We ran DFT (PBEsol) on Ce₂CuS₄ (I4/mmm) (at the lattice parameters of Gd₂CuS₄) and found that its N(E) within ~0.2 eV of E_F is 1.790 states/eV per atom, its electron spin polarization in an energy window around E_F is 93.89 % and its maximum local spin moment is 0.756 μB.

We ran DFT (PBE) on rutile tantalum dioxide (P4₂/mnm) and found that its N(E) within ~0.2 eV of E_F is 0.388 states/eV per atom.

We ran DFT (LDA) on ScHf₅ (P6̄2m) (P = 2 GPa) and found that its N(E) within ~0.2 eV of E_F is 0.663 states/eV per atom.

When RuCuTi₂ (P4/mmm) is calculated with DFT (PBEsol), the N(E) within ~0.2 eV of E_F is 0.954 states/eV per atom, the mean Fermi velocity ⟨v_F⟩ is 2.691 10⁵ m/s, the shear modulus (VRH average) is 66.00 GPa, the Young's modulus (Voigt–Reuss–Hill average) is 176.6 GPa, the C11 is 278.6 GPa and the C12 is 148.9 GPa.